First-principles data

GW (G0W0 from PBEsol) gives orthorhombic GaAl2As2Sb (space group Imm2, no. 44) a calculated minimum direct energy gap of 1.620 eV. r²SCAN+D3(BJ) predicts that HgZn3S2Se2 (space group Pmm2) (remark: doubtful: it includes the strain energy of another functional's geometry) has a formation enthalpy of -0.73 eV/atom. LAK gives Ru4AsP (space group P4mm) a formation enthalpy of -0.18 eV/atom. DFT-PBEsol predicts that tetragonal CdSbScS4 (space group I-4, no. 82) has a mean atomic volume of 26.5 Å3/atom. rVV10 predicts that MnSbS3 (space group R-3) (-1.6% biaxial strain in the (0001) plane) has a strain component in the direction normal to (0001) of 1.411 %. DFT-PBE predicts that monoclinic TaVO5 (space group P21/m, no. 11) ((100) plane strained biaxially by -1%) has a strain energy of 3.335 meV/atom and an average in-plane stress (tensile positive) of -3.779 GPa. PBEsol+SOC predicts that tetragonal CoNiSnSi (space group P4mm, no. 99) ((001) plane strained biaxially by -1.5%) has an average v_F of 3.559 10⁵ m/s. DFT-PBE predicts that cubic NbCo2 (space group Fd-3m, no. 227) ((111) plane strained biaxially by +1%) has an electronic DOS in a window of about ±0.2 eV centered on the Fermi energy of 1.587 states/eV per atom. GFN1-xTB (tight binding) gives trigonal SnSi3C4 (space group P3m1, no. 156) a mean atomic volume of 11.8 Å3/atom. DFT (LDA) predicts that orthorhombic YScNi2Ga10 (space group Pmmm, no. 47) has an electronic DOS in a window of about ±0.4 eV centered on the Fermi energy of 0.360 states/eV per atom. DFT-PBE predicts that monoclinic TaSbO5 (space group Pm, no. 6) has an ε_s of 35.1. optB88-vdW gives rhombohedral InAlPAs (space group R3m, no. 160) (remark: without LO-TO splitting) a highest Γ-point phonon frequency of 363 cm⁻¹.